Computed values

When the recoil ejection of HfCl2 from the surface of (-111) surface of monoclinic HfO2, originally clean, then Cl-substituted (O replaced by 2 Cl, 5.3 per nm²) (kick along the outward normal to the group HfCl2 as a whole with ligands that it shared with its neighbours, which has 4 Hf-O and 2 Cl-Hf bonds to the surface and whose Hf lies 5.73 Å below the highest atom, 1.31 nm² cell at 0 K, one trajectory after a recoil of 19.99 eV, the departing fragment being the kicked atoms with any ligands that hung on them, less any that have broken away) is calculated with r2SCAN molecular dynamics (remark: may be off, as the trajectory didn't conserve energy well), the magnetic moment within the departing fragment's atomic spheres at 131.86 fs is 0.00 μB, the magnetic moment within the departing fragment's atomic spheres at 165.13 fs is 0.00 μB, the magnetic moment within the departing fragment's atomic spheres at 204.48 fs is 0.00 μB, the magnetic moment within the departing fragment's atomic spheres at 243.48 fs is 0.00 μB, the magnetic moment within the departing fragment's atomic spheres at 282.48 fs is 0.00 μB and the magnetic moment within the departing fragment's atomic spheres at 321.48 fs is 0.00 μB.